[PBEsol on HSE06 geometries] orthorhombic Hf0.5Zr0.5O2(100) film on an amorphous SiO2 substrate, O vacancy (charge +2; 5.8 Å into the amorphous SiO2 from the interface; nearest its centre are O at 1.8 Å, Si at 1.9 Å and Si at 2.0 Å) in a stack (remark: atoms' shifts narrowly missed their lab check; one small model of the interface; the alloy is an ordered stand-in): defect-induced initial-state O 1s core-level shift for one atom 1.8 Å from the defect center = 3.01 eV, defect-induced initial-state Si 2p core-level shift for one atom 1.9 Å from the defect center = 3.03 eV, defect-induced initial-state Si 2p core-level shift for one atom 2.0 Å from the defect center = 3.03 eV, defect-induced initial-state O 1s core-level shift for one atom 2.1 Å from the defect center = 2.76 eV, defect-induced initial-state O 1s core-level shift for one atom 2.6 Å from the defect center = 2.61 eV, defect-induced O 1s core-level binding energy shift (initial-state approximation, single atom at 2.7 Å from the defect centre, 3rd highest in value of 3 groups there) = 2.49 eV
[PBEsol on HSE06 geometries] a-SiO2 on a-InGaZnO4, interstitial O (charge 0; 3.2 Å into the amorphous InGaZnO4 from the interface; nearest its centre are O at 0.0 Å, O at 1.5 Å and In at 2.2 Å) in a stack (remark: atoms' shifts narrowly missed their lab check; one small model of the interface; includes a wider rearrangement of the stack): defect-induced initial-state O 1s core-level shift for one atom 2.9 Å from the defect center = -0.05 eV, defect-induced initial-state O 1s core-level shift for one atom 3.0 Å from the defect center = -0.01 eV, defect-induced O 1s core-level binding energy shift (initial-state approximation, single atom at 3.1 Å from the defect centre, lower-valued of 2 groups there) = -0.23 eV, initial-state O 1s core-level shift (CLS) in binding energy due to the defect for a single atom at 3.1 Å from its centre (higher in value of 2 inequivalent sites there) = -0.01 eV, defect-induced initial-state In 3d core-level shift for one atom 3.1 Å from the defect center = -0.33 eV, defect-induced O 1s core-level binding energy shift (initial-state approximation, single atom at 3.2 Å from the defect centre, lower-valued of 2 groups there) = -0.30 eV
[PBEsol on HSE06 geometries] (0001) GaN capped with Al2O3, O vacancy with added 2 H (charge +4; 1.7 Å into the amorphous Al2O3 from the interface at the Ga face (0001) of GaN; nearest its centre are O at 1.0 Å, Al at 1.4 Å and H at 2.0 Å) in a stack (remark: atoms' shifts narrowly missed their lab check; one small model of the interface; the glass has partly ordered; includes a wider rearrangement of the stack; the passivant doesn't stay bonded at the defect): defect-induced initial-state O 1s core-level shift for one atom 1.0 Å from the defect center = 1.70 eV, defect-induced initial-state Al 2p core-level shift for one atom 1.4 Å from the defect center = 2.04 eV, defect-induced initial-state O 1s core-level shift for one atom 2.2 Å from the defect center = 3.05 eV, defect-induced initial-state Al 2p core-level shift for one atom 2.3 Å from the defect center = 2.02 eV, defect-induced O 1s core-level binding energy shift (initial-state approximation, single atom at 2.5 Å from the defect centre, lower-valued of 2 groups there) = 1.68 eV, initial-state O 1s core-level shift (CLS) in binding energy due to the defect for a single atom at 2.5 Å from its centre (higher in value of 2 inequivalent sites there) = 2.76 eV
[PBEsol on HSE06 geometries] amorphous ZrO2 on amorphous SiO2, O vacancy (charge +1; spin moment 1 μB; 2.8 Å into the amorphous ZrO2 from the interface; nearest its centre are O at 1.6 Å, O at 1.6 Å and Zr at 1.6 Å) in a stack (remark: atoms' shifts narrowly missed their lab check; one small model of the interface; includes a wider rearrangement of the stack; atoms move off their sites): defect-induced initial-state O 1s binding-energy shift for one atom 3.2 Å from the defect center (highest value among 3 site types at that distance) = 0.69 eV, defect-induced initial-state O 1s core-level shift for one atom 3.3 Å from the defect center = 0.59 eV, defect-induced initial-state O 1s core-level shift for one atom 3.4 Å from the defect center = 0.01 eV, defect-induced Zr 3d core-level binding energy shift (initial-state approximation, single atom at 3.5 Å from the defect centre, lower-valued of 2 groups there) = 0.09 eV, initial-state Zr 3d core-level shift (CLS) in binding energy due to the defect for a single atom at 3.5 Å from its centre (higher in value of 2 inequivalent sites there) = 0.34 eV
[PBEsol on HSE06 geometries] a-HfO2 on a-InGaZnO4, Si on Ga's site with added H (charge +2; 2.6 Å into the amorphous InGaZnO4 from the interface; nearest its centre are O at 0.9 Å, H at 1.3 Å and Si at 1.3 Å) in a stack (remark: atoms' shifts narrowly missed their lab check; one small model of the interface; includes a wider rearrangement of the stack): defect-induced initial-state O 1s core-level shift for one atom 0.9 Å from the defect center = 0.54 eV, defect-induced initial-state O 1s core-level shift for one atom 2.0 Å from the defect center = 1.05 eV, defect-induced initial-state O 1s core-level shift for one atom 2.1 Å from the defect center = 0.87 eV, defect-induced initial-state O 1s core-level shift for one atom 2.6 Å from the defect center = 0.61 eV, defect-induced initial-state O 1s core-level shift for one atom 2.7 Å from the defect center = 0.93 eV, defect-induced Zn 2p core-level binding energy shift (initial-state approximation, single atom at 2.8 Å from the defect centre, lower-valued of 2 groups there) = -0.21 eV
[PBEsol on r²SCAN geometries] m-HfO2(010) between Pt(111) electrodes, O vacancy (4.1 Å into the monoclinic HfO2(010) from the electrode's outer plane; nearest its centre are O at 0.5 Å, Hf at 1.9 Å and Hf at 2.2 Å) in a stack (remark: atoms' shifts narrowly missed their lab check; one small model of the interface; atoms move off their sites; the defect has rebonded away from its first site): initial-state O 1s core-level shift (CLS) in binding energy due to the defect for a single atom at 2.6 Å from its centre (higher in value of 2 inequivalent sites there) = 0.19 eV, defect-induced initial-state O 1s core-level shift for one atom 2.7 Å from the defect center = 0.14 eV, defect-induced O 1s BE shift without final-state effects (mean of 2 atoms 2.8 Å from the defect center) = 0.08 eV, defect-induced initial-state O 1s core-level shift for one atom 3.0 Å from the defect center = 0.08 eV, defect-induced initial-state O 1s core-level shift for one atom 3.3 Å from the defect center = 0.02 eV, defect-induced initial-state Hf 4f core-level shift for one atom 3.3 Å from the defect center = 0.07 eV
[PBEsol on HSE06 geometries] HfO2 on Si(110) with an interfacial SiO2 layer, interstitial H (charge -1; 0.6 Å into the amorphous SiO2 from the SiO2/HfO2 interface nearest the channel's lower face; nearest its centre are H at 0.0 Å, Hf at 2.0 Å and O at 2.2 Å) in a stack (remark: atoms' shifts narrowly missed their lab check; one small model of the interface): defect-induced initial-state O 1s core-level shift for one atom 2.8 Å from the defect center = -0.55 eV, defect-induced initial-state O 1s core-level shift for one atom 2.9 Å from the defect center = -0.48 eV, defect-induced O 1s BE shift without final-state effects (mean of 2 atoms 3.1 Å from the defect center) = -0.27 eV, defect-induced O 1s core-level binding energy shift (initial-state approximation, single atom at 3.2 Å from the defect centre, lower-valued of 2 groups there) = -0.37 eV, initial-state O 1s core-level shift (CLS) in binding energy due to the defect for a single atom at 3.2 Å from its centre (higher in value of 2 inequivalent sites there) = -0.27 eV, defect-induced initial-state Si 2p core-level shift for one atom 3.4 Å from the defect center = -0.40 eV
[PBEsol on HSE06 geometries] HfO2/SiO2/Si0.75Ge0.25(001) (channel strained to Si), Si dangling bond (backed by two Ge and one Si) with added OH (charge 0; 0.3 Å into the amorphous SiO2 from the Si0.75Ge0.25/SiO2 interface at the channel's lower face; nearest its centre are O at 0.5 Å, H at 1.0 Å and Si at 1.3 Å) in a stack (remark: atoms' shifts narrowly missed their lab check; one small model of the interface; the alloy is an ordered stand-in): defect-induced initial-state O 1s core-level shift for one atom 3.8 Å from the defect center = 0.16 eV, defect-induced initial-state Si 2p core-level shift for one atom 3.8 Å from the defect center = 0.00 eV, defect-induced initial-state O 1s core-level shift for one atom 4.0 Å from the defect center = 0.01 eV, defect-induced initial-state Si 2p core-level shift for one atom 4.3 Å from the defect center = 0.08 eV, defect-induced initial-state O 1s core-level shift for one atom 4.3 Å from the defect center = 0.02 eV, defect-induced initial-state Si 2p core-level shift for one atom 4.5 Å from the defect center = 0.04 eV
[PBEsol on HSE06 geometries] HfO2 layer on the (001) surface of germanium, Ge dangling bond (backed by two Ge and one O) with added Cl (charge 0; 0.1 Å into the amorphous HfO2 from the interface; nearest its centre are Cl at 1.1 Å, Ge at 1.1 Å and O at 2.2 Å) in a stack (remark: atoms' shifts narrowly missed their lab check; one small model of the interface): defect-induced O 1s core-level binding energy shift (initial-state approximation, single atom at 3.6 Å from the defect centre, lower-valued of 2 groups there) = -0.28 eV, initial-state O 1s core-level shift (CLS) in binding energy due to the defect for a single atom at 3.6 Å from its centre (higher in value of 2 inequivalent sites there) = -0.03 eV, defect-induced initial-state Ge 2p core-level shift for one atom 3.7 Å from the defect center = 0.05 eV, defect-induced initial-state O 1s core-level shift for one atom 3.7 Å from the defect center = 0.01 eV, defect-induced initial-state Hf 4f core-level shift for one atom 3.8 Å from the defect center = -0.05 eV, defect-induced initial-state O 1s core-level shift for one atom 3.9 Å from the defect center = -0.01 eV
[PBEsol on r²SCAN geometries] TiN(001)/m-HfO2(010)/TiN(001) stack with 7.5 extra O atoms per nm², H on O's site (2.0 Å into the monoclinic HfO2(010) from the electrode's outer plane; nearest its centre are H at 0.0 Å, O at 1.0 Å and O at 1.5 Å) in a stack (remark: atoms' shifts narrowly missed their lab check; one small model of the interface; includes a wider rearrangement of the stack; atoms move off their sites): defect-induced initial-state O 1s core-level shift for one atom 2.8 Å from the defect center = -0.07 eV, defect-induced initial-state Hf 4f core-level shift for one atom 2.9 Å from the defect center = 0.05 eV, defect-induced initial-state Hf 4f core-level shift for one atom 3.0 Å from the defect center = 0.24 eV, defect-induced initial-state N 1s core-level shift for one atom 3.0 Å from the defect center = 0.22 eV, defect-induced initial-state Hf 4f core-level shift for one atom 3.1 Å from the defect center = -0.12 eV, defect-induced initial-state O 1s core-level shift for one atom 3.1 Å from the defect center = -0.01 eV